First-principles data

crystal; system; functional; remark; diffusion barrier at -1.5% volume change under isotropic (hydrostatic) strain [eV]; diffusion barrier at +1.5% volume change under isotropic (hydrostatic) strain [eV]; activation energy for migration in the most favorable orientation, (001) biaxial strain of -2% [eV]; activation energy for migration in the most favorable orientation, (001) biaxial strain of +2% [eV]; diffusion barrier for the most favourable orientation under uniaxial [110] loading, strain -1% [eV]; diffusion barrier for the most favourable orientation under uniaxial [110] loading, strain +1% [eV]
3C-carborundum; vacancy-assisted diffusion of substitutional tin on silicon sites, path: the lowest for long-range travel, charge +1; r2SCAN; not checked against measurements; 7.493; 6.954; 7.082; 6.305; 7.299; 7.086
bixbyite yttrium sesquioxide; gallium hopping between interstitial positions, path: the lowest for long-range travel, charge +3; r2SCAN; not checked against measurements; 1.348; 1.448; 1.257; 1.336; 1.335; 1.371